Simulation summary

With DFT-PBEsol, we obtain for monoclinic TiSi2O6 (C2, monoclinic) (remark: doubtful) an average electron effective mass of 5.79 m_0. With DFT-PBE, we obtain for HfTiO4 (P21/m) (remark: doubtful) an average electron effective mass of 2.49 m_0.